Computed values

Sr2PN in Cm, No. 8 by AM05 (remark: doubtful: it includes the strain energy of another functional's geometry) -> energy of mixing from SrN and SrP in the C2/m structure 99.21 meV/atom
Sr4PN3 in Cm, No. 8 by PBEsol (remark: doubtful: the cell and its end members may not have kept one structure) -> energy of mixing from SrN and SrP in the C2/m structure 21.76 meV/atom
Sr4P3N in Cm, No. 8 by r²SCAN+SOC (remark: doubtful: the cell and its end members may not have kept one structure) -> energy of mixing from SrN and SrP in the C2/m structure 14.41 meV/atom